{"formula": "TaMo₃S₈", "sg": "No. 44", "case": "+0.5% [001] uniaxial strain", "xc": "PBE+D3(BJ)", "energy relative to the unstrained cell [meV/atom]": 0.233, "uniaxial stress, positive in tension [GPa]": 1.018}
{"formula": "Co₃NiSi₈", "sg": "No. 65", "case": "+1% [100] uniaxial strain", "xc": "GFN1-xTB (tight binding)", "energy relative to the unstrained cell [meV/atom]": 0.386, "uniaxial stress, positive in tension [GPa]": 1.236}
{"formula": "MnFe₂Ni₃", "sg": "No. 10", "case": "-2.25% biaxial strain parallel to (001)", "xc": "DFT-PBEsol", "remark": "doubtful", "energy relative to the unstrained cell [meV/atom]": 15.51}
{"formula": "Na₂In₂GeS₆", "sg": "No. 9", "case": "-1.6% [001] uniaxial strain", "xc": "DFT-PBEsol", "energy relative to the unstrained cell [meV/atom]": 0.815, "uniaxial stress, positive in tension [GPa]": -0.545}
{"formula": "Ru₃AuAlB₇", "sg": "No. 6", "case": "+1% biaxial strain parallel to (001)", "xc": "PET-MAD-S 1.6 (machine-learned potential)", "energy relative to the unstrained cell [meV/atom]": 2.666, "mean in-plane stress, positive in tension [GPa]": 1.735}
{"formula": "SnSi₇", "sg": "No. 38", "case": "(001) biaxial strain, ε_∥ = +2%, ε_⊥ = 0", "xc": "LAK", "energy relative to the unstrained cell [meV/atom]": 10.73, "mean in-plane stress, positive in tension [GPa]": 3.771}
{"formula": "Hf₂Zr₂AuCu", "sg": "No. 12", "case": "-4.5% biaxial strain parallel to (010)", "xc": "PET-OMat-S (machine-learned potential)", "energy relative to the unstrained cell [meV/atom]": 44.74, "mean in-plane stress, positive in tension [GPa]": -7.657}
{"formula": "hcp aluminum", "sg": "No. 194", "case": "-1% biaxial strain parallel to (0001)", "xc": "PET-OMat-S (machine-learned potential)", "energy relative to the unstrained cell [meV/atom]": 1.476, "mean in-plane stress, positive in tension [GPa]": -1.421}